{"formula": "AlAg2BS4", "sg": "I-4", "case": "element: B, hole: whole", "xc": "r²SCAN, with a whole hole", "first inflection of the B K edge with a whole hole [eV]": 192.3, "first peak of the B K edge with a whole hole [eV]": 192.8, "cross-section at the first peak of the B K edge with a whole hole [Mb]": 12.593, "tallest peak of the B K edge with a whole hole [eV]": 192.8}